BaZn2InSn (space group I-4m2), constrained to the BaAu2InSn lattice; r2SCAN+SOC; theoretical electronic band gap 0.00 eV
Hf2SnSb3 (space group P-4m2), +2.25% equibiaxial strain in (100), other strain components zero; HSE06; frequency of the lowest Γ-point optical mode (negative values denote imaginary frequencies) 56.19 cm-1
ScWN3 (space group P21/m); GGA-PBEsol; volume per atom 13.7 Å3/atom
Cd7Sn3 (space group C2/m); GGA-PBEsol; theoretical density 8.286 g/cm³; nearest-neighbor distance averaged over all atoms 3.125 Å; unit cell dimension a 16.18 Å; unit-cell parameter b 4.481 Å; unit-cell parameter c 6.458 Å; β (conventional cell) 101.9 degrees